DFT results

SevenNet-0 (machine-learned potential) predicts that fluorite-type PtGa2 (space group Fm-3m) has a lowest optical phonon frequency at Γ (imaginary shown as negative) of 130.9 cm-1.

rigid-ion Morse (force field) predicts that SrCaZr2O6 (space group P4mm) (remark: doubtful) has a lowest optical phonon frequency at Γ (imaginary shown as negative) of -84.71 cm-1.

MACE-MPA-0 (machine-learned potential) gives CoFePdNi5 (space group P4/mmm) a lowest optical phonon frequency at Γ (imaginary shown as negative) of 134.3 cm-1.

PET-OMat-S (machine-learned potential) predicts that YSc4AlN6 (space group Cm) has a lowest optical phonon frequency at Γ (imaginary shown as negative) of -177.6 cm-1.

PET-MAD-S 1.6 (machine-learned potential) gives Ge5Si3 (space group P3m1) (external pressure of 4 GPa) a lowest optical phonon frequency at Γ (imaginary shown as negative) of 54.48 cm-1.

Experimentally, ZnCl2 (phase not stated) has a refractive index of 1.687 (at 589 nm, uniaxial). PBEsol gives ZnCl2 (space group Pnnm) a lowest optical phonon frequency at Γ (imaginary shown as negative) of 14.25 cm-1, a relative permittivity εr (electronic contribution, averaged over directions) of 4.107 and a static refractive index n(0) averaged over directions of 2.027.

PBE gives 4H-Ge (ε_biax = +2.4% in the (0001) plane) a lowest optical phonon frequency at Γ (imaginary shown as negative) of 45.08 cm-1.

MACE-MPA-0 (machine-learned potential) gives LiCdH2 (space group P4/mmm) a lowest optical phonon frequency at Γ (imaginary shown as negative) of -329.9 cm-1.

Experimentally, ZrO2 (baddeleyite, P21/c) has a size of the birefringence of 0.07 (greatest minus least index). Experimentally, ZrO2 (phase not stated) has an electronic permittivity of 4.8 (refractive index squared) and a refractive index of 2.2 (average index). PBE predicts that anatase-type ZrO2 (space group I41/amd) has a lowest optical phonon frequency at Γ (imaginary shown as negative) of 132.8 cm-1, a relative permittivity εr (electronic contribution, averaged over directions) of 4.437, a static refractive index n(0) averaged over directions of 2.107 and a birefringence (ne − no) of -0.048.

PBE predicts that L12 PdCu3 (space group Pm-3m) has a lowest optical phonon frequency at Γ (imaginary shown as negative) of 142.8 cm-1.

MACE-MPA-0 (machine-learned potential) predicts that CoAuTl2Al2 (space group R-3m) has a lowest optical phonon frequency at Γ (imaginary shown as negative) of 48.85 cm-1.

MACE-MPA-0 (machine-learned potential) gives InGa2SbAs2 (space group P3m1) a lowest optical phonon frequency at Γ (imaginary shown as negative) of 41.56 cm-1.

PBEsol gives NiCuAl (space group P3m1) a lowest optical phonon frequency at Γ (imaginary shown as negative) of 111.2 cm-1.

PBE gives InAlO3 (space group P63/mmc) (+2% biaxial strain in the (10-10) plane) a lowest optical phonon frequency at Γ (imaginary shown as negative) of 86.39 cm-1.

rigid-ion Morse (force field) gives tetragonal BaTiO3 (ε_biax = -1% in the (001) plane) (remark: doubtful) a lowest optical phonon frequency at Γ (imaginary shown as negative) of 193.7 cm-1.

PET-OMAD-S+D3(BJ) (machine-learned potential) gives SnSi4C5 (space group R3m) a lowest optical phonon frequency at Γ (imaginary shown as negative) of 97.38 cm-1.

PBE gives GaAl2Sb2As (space group P3m1) (ε_biax = +2% in the (10-10) plane) a lowest optical phonon frequency at Γ (imaginary shown as negative) of 45.51 cm-1.

PBE predicts that Li3AuI4 (space group I4/mmm) has a lowest optical phonon frequency at Γ (imaginary shown as negative) of 27.69 cm-1.

PET-OMat-S (machine-learned potential) predicts that PbSi6C7 (space group I-4m2) has a lowest optical phonon frequency at Γ (imaginary shown as negative) of 88.09 cm-1.

PBEsol gives cubic Hf3N4 (space group I-43d) a lowest optical phonon frequency at Γ (imaginary shown as negative) of 102.7 cm-1 and a birefringence (ne − no) of 0.000.

MACE-MPA-0 (machine-learned potential) gives Nb2SeS (space group P-6m2) a lowest optical phonon frequency at Γ (imaginary shown as negative) of 122.4 cm-1.

PET-OMAD-S (machine-learned potential) gives D022 TaAl3 (space group I4/mmm) a lowest optical phonon frequency at Γ (imaginary shown as negative) of 168.0 cm-1.

MACE-MPA-0+D3(BJ) (machine-learned potential) predicts that BiAl3O6 (space group Cm) has a lowest optical phonon frequency at Γ (imaginary shown as negative) of -73.69 cm-1.

SevenNet-l3i5 (machine-learned potential) gives Pb5S2Se2Te (space group I-4m2) a lowest optical phonon frequency at Γ (imaginary shown as negative) of -28.55 cm-1.